How well do first-principles methods describe HgCrO4 (P21/c)?

Density: calculated: DFT (r2SCAN) 6.07 g/cm³; r²SCAN+rVV10 6.37 g/cm³; r²SCAN+U 6.06 g/cm³ | experiment: 6.14 g/cm³